Calculated properties

CoCu3 (space group Fm-3m) was studied in DFT-HSE06, where its magnetic moment equals 0.47 μB per atom.
Within DFT-PBEsol, SnSi2Ge3 (space group I-4m2) (remark: without LO-TO splitting) is found to have a highest optical phonon frequency at Γ of 383 1/cm.